Simulation summary

monoclinic C3H2CuN7 (space group P21/c) by r2SCAN+rVV10 shifted to the HSE06 gap -> long-wavelength refractive index 1.94, electronic contribution to the dielectric constant 3.75, real refractive index (589 nm) 2.00, optical anisotropy Δn in the long-wavelength limit 0.369, Δn at 589 nm 0.408, Abbe number 18
triclinic Na1 O7 P2 Tl1 (space group P-1) by r2SCAN shifted to the HSE06 gap -> long-wavelength refractive index 1.73, electronic contribution to the dielectric constant 3.00, real refractive index (589 nm) 1.76, optical anisotropy Δn in the long-wavelength limit 0.055, Δn at 589 nm 0.064, Abbe number 33
rhombohedral K1 Pd2 S3 (space group R-3m) by r2SCAN shifted to the HSE06 gap -> long-wavelength refractive index 2.91, electronic contribution to the dielectric constant 8.48, real refractive index (589 nm) 4.18, optical anisotropy Δn in the long-wavelength limit 0.656, Δn at 589 nm 1.925, threshold energy for direct absorption of 1 per micrometer 1.84 eV
monoclinic H2 Rb2 S4 Th1 (space group C2/m) by r2SCAN+rVV10 shifted to the HSE06 gap -> long-wavelength refractive index 2.00, electronic contribution to the dielectric constant 3.99, real refractive index (589 nm) 2.07, optical anisotropy Δn in the long-wavelength limit 0.134, Δn at 589 nm 0.172, Abbe number 17
monoclinic Cl5 Np1 Rb1 (space group C2/c) by r2SCAN+rVV10 shifted to the HSE06 gap -> long-wavelength refractive index 1.75, electronic contribution to the dielectric constant 3.06, real refractive index (589 nm) 1.78, optical anisotropy Δn in the long-wavelength limit 0.081, Δn at 589 nm 0.092, Abbe number 30
triclinic Al1 Cu2 In1 S1 Se3 (space group P1) by r2SCAN shifted to the HSE06 gap -> long-wavelength refractive index 2.67, electronic contribution to the dielectric constant 7.11, real refractive index (589 nm) 2.95, optical anisotropy Δn in the long-wavelength limit 0.043, Δn at 589 nm 0.045, threshold energy for direct absorption of 1 per micrometer 1.65 eV
tetragonal O6 Sc2 U1 (space group P42/mnm) by r2SCAN shifted to the HSE06 gap -> long-wavelength refractive index 2.10, electronic contribution to the dielectric constant 4.43, real refractive index (589 nm) 2.16, optical anisotropy Δn in the long-wavelength limit 0.123, Δn at 589 nm 0.129, Abbe number 27
triclinic C2 Mn1 O6 Tl1 (space group P-1) by r2SCAN+U shifted to the HSE06 gap -> long-wavelength refractive index 1.92, electronic contribution to the dielectric constant 3.69, real refractive index (589 nm) 2.01, optical anisotropy Δn in the long-wavelength limit 0.336, Δn at 589 nm 0.423, threshold energy for direct absorption of 1 per micrometer 2.74 eV
AmAsO4 (space group I41/a) by r2SCAN shifted to the HSE06 gap -> long-wavelength refractive index 1.90, electronic contribution to the dielectric constant 3.61, real refractive index (589 nm) 1.93, optical anisotropy Δn in the long-wavelength limit 0.002, Δn at 589 nm 0.003, Abbe number 43
orthorhombic Cs1 Ge1 S4 Sm1 (space group P212121) by r2SCAN+rVV10 shifted to the HSE06 gap -> long-wavelength refractive index 2.19, electronic contribution to the dielectric constant 4.79, real refractive index (589 nm) 2.28, optical anisotropy Δn in the long-wavelength limit 0.076, Δn at 589 nm 0.096, Abbe number 18
tetragonal Cl4 I2 Pa1 Rb2 (space group I4/mmm) by r2SCAN+rVV10 shifted to the HSE06 gap -> long-wavelength refractive index 1.73, electronic contribution to the dielectric constant 2.98, real refractive index (589 nm) 1.75, optical anisotropy Δn in the long-wavelength limit 0.048, Δn at 589 nm 0.055, Abbe number 39
Cu3Ti2Nb2O12 (space group C2/m) by r2SCAN shifted to the HSE06 gap -> long-wavelength refractive index 2.38, electronic contribution to the dielectric constant 5.65, real refractive index (589 nm) 2.49, optical anisotropy Δn in the long-wavelength limit 0.015, Δn at 589 nm 0.020, Abbe number 15
monoclinic Br6 Na2 Ru1 (space group P21/c) by r2SCAN+rVV10 shifted to the HSE06 gap -> long-wavelength refractive index 2.31, electronic contribution to the dielectric constant 5.33, real refractive index (589 nm) 2.42, optical anisotropy Δn in the long-wavelength limit 0.057, Δn at 589 nm 0.732, threshold energy for direct absorption of 1 per micrometer 1.69 eV
trigonal Cr1 O6 Os1 Sr1 (space group P312) by r2SCAN shifted to the HSE06 gap -> long-wavelength refractive index 3.04, electronic contribution to the dielectric constant 9.26, optical anisotropy Δn in the long-wavelength limit 1.120, Δn at 589 nm 2.288, threshold energy for direct absorption of 1 per micrometer 1.29 eV, calculated offset of the absorption onset above the band gap 0.25 eV
AgHgSbSe2 (space group P21/m) by r2SCAN+rVV10 shifted to the HSE06 gap -> long-wavelength refractive index 4.16, electronic contribution to the dielectric constant 17.3, real refractive index (589 nm) 3.35, optical anisotropy Δn in the long-wavelength limit 1.718, Δn at 589 nm 0.696, threshold energy for direct absorption of 1 per micrometer 0.76 eV
monoclinic As4 Mg1 (space group P21/c) by r2SCAN shifted to the HSE06 gap -> long-wavelength refractive index 3.35, electronic contribution to the dielectric constant 11.2, real refractive index (589 nm) 3.91, optical anisotropy Δn in the long-wavelength limit 0.278, Δn at 589 nm 0.513, threshold energy for direct absorption of 1 per micrometer 1.25 eV
orthorhombic Ag2 Bi1 O3 (space group Pnn2) by r2SCAN shifted to the HSE06 gap -> long-wavelength refractive index 2.73, electronic contribution to the dielectric constant 7.47, real refractive index (589 nm) 2.98, optical anisotropy Δn in the long-wavelength limit 0.131, Δn at 589 nm 0.752, threshold energy for direct absorption of 1 per micrometer 1.64 eV
monoclinic F7 Na3 Th1 (space group Cm) by r2SCAN shifted to the HSE06 gap -> long-wavelength refractive index 1.41, electronic contribution to the dielectric constant 1.97, real refractive index (589 nm) 1.41, optical anisotropy Δn in the long-wavelength limit 0.011, Δn at 589 nm 0.011, Abbe number 86
tetragonal SrHfO3 by r2SCAN shifted to the HSE06 gap -> long-wavelength refractive index 1.96, electronic contribution to the dielectric constant 3.82, real refractive index (589 nm) 1.99, optical anisotropy Δn in the long-wavelength limit 0.020, Δn at 589 nm 0.021, Abbe number 44
Na4CoO4 (space group P-1) by r2SCAN+U shifted to the HSE06 gap -> long-wavelength refractive index 1.79, electronic contribution to the dielectric constant 3.21, real refractive index (589 nm) 1.88, optical anisotropy Δn in the long-wavelength limit 0.048, Δn at 589 nm 0.055, Abbe number 10
triclinic C7H14BrNO (space group P-1) by r2SCAN+rVV10 shifted to the HSE06 gap -> long-wavelength refractive index 1.64, electronic contribution to the dielectric constant 2.69, real refractive index (589 nm) 1.66, optical anisotropy Δn in the long-wavelength limit 0.092, Δn at 589 nm 0.102, Abbe number 44
AlMo4S8 (space group F-43m) by r2SCAN shifted to the HSE06 gap -> long-wavelength refractive index 3.30, electronic contribution to the dielectric constant 10.9, real refractive index (589 nm) 3.54, threshold energy for direct absorption of 1 per micrometer 1.11 eV, calculated offset of the absorption onset above the band gap 0.11 eV, threshold energy for direct absorption of 10 per micrometer 1.35 eV
monoclinic Hf2 Mn1 Na2 Te6 (space group C2/m) by r2SCAN+rVV10 shifted to the HSE06 gap -> long-wavelength refractive index 3.16, electronic contribution to the dielectric constant 10.0, real refractive index (589 nm) 3.19, optical anisotropy Δn in the long-wavelength limit 0.610, Δn at 589 nm 0.329, threshold energy for direct absorption of 1 per micrometer 1.29 eV
triclinic F9 O3 V4 (space group P1) by r2SCAN+U shifted to the HSE06 gap -> long-wavelength refractive index 1.92, electronic contribution to the dielectric constant 3.69, real refractive index (589 nm) 2.08, optical anisotropy Δn in the long-wavelength limit 0.521, Δn at 589 nm 0.736, threshold energy for direct absorption of 1 per micrometer 2.76 eV